{"compound": "Co5Ni2Si2Ge2", "space_group": "#156", "method": "mBEEF", "remark": "doubtful: it includes the strain energy of another functional's geometry", "formation energy [eV per atom]": -0.3}
{"compound": "Pb2B2SiO7", "space_group": "#113", "method": "SevenNet-0 (machine-learned potential)", "volume [Å³ per atom]": 12}
{"compound": "C8H6CrSe4", "space_group": "#2", "method": "DD-RSH-CAM", "calculated band gap [eV]": 3.1}
{"compound": "Cd3SnS3Se", "space_group": "#123", "system": "at the lattice parameters of Cd3ZnS3Se", "method": "MS2", "density of states within about 0.2 eV of the Fermi level [states/eV per atom]": 0.148}
{"compound": "Fe3Al", "space_group": "Fm-3m", "system": "-0.75% uniaxial strain along [110]", "method": "DFT (LDA)", "net magnetic moment [μB per atom]": 1.3, "experiment": "unstrained Fe3Al (Fm-3m): saturation moment per atom 1.3 μB"}
{"compound": "lithium barium copper arsenide (LiBa2CuAs2)", "space_group": "#187", "method": "evGW@r2SCAN", "calculated smallest direct gap [eV]": 1.033}
{"compound": "C14H4Te12", "space_group": "#2", "method": "r2SCAN+D3(BJ)", "density [g/cm³]": 4.519, "mean distance to the nearest neighbour [Å]": 1.576, "lattice constant a [Å]": 6.867, "lattice constant b [Å]": 6.911, "lattice constant c [Å]": 14.05, "mean distance from the Te site to its 2 nearest neighbours [Å]": 2.107}
{"compound": "potassium vanadium bromide (KVBr6)", "space_group": "#216", "method": "DFT-PBEsol", "onset of strong absorption (10 per μm) [eV]": 0.696, "reflectance at 589 nm [%]": 6.392, "refractive index at 589 nm": 1.652, "extinction coefficient at 589 nm": 0.163, "refractive index at 193 nm": 1.741, "extinction coefficient at 193 nm": 0.136}